{"compound": "aqueous Si-O scission with OH⁻ as the etching species (Si(OH)2F-OSiH3 cluster for SiO2)", "system": "3 further explicit waters, etchant at 1 mol/L, associative path", "method": "PBE0-D3(BJ)/SMD//B3LYP-D4", "remark": "this method missed its lab check", "G_rel of the reactant complex (RC) at 25 °C, with the infinitely separated reactants set to zero [kJ mol⁻¹]": -29.9, "Gibbs activation energy ΔG‡ of TS1 measured from the separate reactants (2 H transfers with formation of the Si-O bond, 25 °C) [kJ mol⁻¹]": 28.7, "free energy of the adduct intermediate relative to the isolated reactants at 25 °C [kJ mol⁻¹]": -20.5, "ΔG of TS2 vs. separated reactants (Si–O cleavage, 25 °C) [kJ mol⁻¹]": 8.5, "Gibbs free energy of the product complex relative to the separated reactants at 25 °C [kJ mol⁻¹]": -29.6}
{"compound": "a-In-Ga-Zn-O (In:Ga:Zn = 2:2:1) containing an H_i defect", "system": "charge +1, as a hydroxyl whose O is bonded to Zn at 2.00 Å, In at 2.18 Å, with the next O 2.04 Å from H", "method": "r2SCAN", "remark": "a learned potential made the glass; this method's wavenumbers just missed their lab check", "harmonic wavenumber of the O–H stretching mode [cm⁻¹]": 3542, "O–H bond length [Å]": 0.976, "net charge on H by Bader partitioning [e]": 0.60}
{"compound": "hydrogen interstitial near the interface between monoclinic HfO2(001) and amorphous SiO2", "system": "3.2 Å into the amorphous SiO2 from interface 2, bonded to 1 O at charge +1, bonded to 1 Si at charge -1", "method": "HSE06", "remark": "one site in one model; its depth differs with its charge", "net spin moment of the cell at charge -1 [Bohr magnetons]": 0.00, "shortest bond length of the H atom, to Si, charge state -1 [Å]": 1.48, "atomic charge of H in the intrinsic atomic orbital basis, charge state -1 [e]": -0.23}
{"compound": "gas-phase reaction Cu(acnac)2 → Cu(acnac) + acnac", "system": "acnac: 4-methylamino-3-penten-2-onato", "method": "ωB97M-V//PBE0-D3(BJ)", "remark": "not checked against measurements", "bond strength as the dissociation enthalpy at T = 298 K [kJ mol⁻¹]": 277.2, "free energy change ΔG for the reaction at 298 K, 1 bar [kJ mol⁻¹]": 213, "free energy change ΔG for the reaction at 500 K, 1 bar [kJ mol⁻¹]": 169, "free energy change ΔG for the reaction at 700 K, 1 bar [kJ mol⁻¹]": 126}
{"compound": "elementary step SiHI2* → SiHI* + I* on the Si-terminated (011) surface of PtSi (axes b < a < c)", "method": "r2SCAN+rVV10//rev-vdW-DF2", "remark": "the same calculation in rev-vdW-DF2 missed its lab check; the saddle has no imaginary mode on a rigid slab", "reaction barrier measured from the adsorbed reactant [eV]": 0.21}
{"compound": "beta-Si3N4", "space_group": "P63/m", "system": "interstitial H, charge +1, no free-carrier scattering, averaged over directions", "method": "PBEsol (partly with r2SCAN force constants) + T-matrix and Boltzmann transport", "remark": "the same calculation in r2SCAN missed its lab check on dopants that give free carriers; the defect's scattering is probably a little low; this method makes the pure crystal's conductivity far too high; a defect's relative effect may be much too large", "defect concentration nd that lowers κL by 10% at 300 K [per cm³]": 6.6e+19}
{"compound": "BPSG dielectric containing three boron and two phosphorus atoms per 14 silicon atoms (represented by Si28B6P4O75)", "system": "reaction B-O + H2O → B-OH + H-O of one molecule with one B-O bond, at one 1.37 Å bond picked as typical, with the attacked B bonded to 3 O, and the leaving O to 1 B and 1 Si at an angle of 138° to the bond", "method": "r2SCAN on r2SCAN+rVV10 geometries", "remark": "barely checked against measurements; the glass is a bond-switching model; probably about 0.2 eV too low, to judge by coupled cluster on molecules", "transition-state energy relative to the gas-phase molecule and pristine glass [eV]": 0.98, "activation barrier ΔE‡ referenced to the molecule's most stable precursor state at the bond [eV]": 1.35}
{"compound": "SiMe3(OMe) adsorbed on TiN(111), with a full layer of O in the places of the next N, and H on one O in three", "system": "coverage 1.08 per nm², intact", "method": "rev-vdW-DF2", "remark": "not checked against measurements; an idealized termination", "adsorption energy E_ads (negative = exothermic) [eV]": -0.83}